Sn3PbS8 (R-3) / DFT-r2SCAN (remark: doubtful: the cell and its end members may not have kept one structure) / energy relative to the composition-weighted average of PbS₂ and SnS₂ in their Pa3̄ forms: -0.612 meV atom⁻¹
Pb₃SnS₈ (R3̄) / DFT-r2SCAN (remark: doubtful: the cell and its end members may not have kept one structure) / energy relative to the composition-weighted average of PbS₂ and SnS₂ in their Pa3̄ forms: -0.491 meV atom⁻¹